Computed values

## MnGa4 intermetallic (Im-3m, No. 229), biaxially strained by -1% in the (110) plane
PBEsol+DMFT results
remark: not the ground state
largest screened d-shell local moment in the paramagnetic phase: 0.595 μB
largest unscreened (instantaneous) d-shell local moment: 1.957 μB
quasiparticle mass enhancement 1/Z: 1.614

## titanium vanadium tin sulfide (TiVSn2S8) (P2/m, No. 10), biaxially strained by +2% in the (001) plane
PBEsol+DMFT results
largest screened d-shell local moment in the paramagnetic phase: 0.905 μB
largest unscreened (instantaneous) d-shell local moment: 1.868 μB
quasiparticle mass enhancement 1/Z: 1.765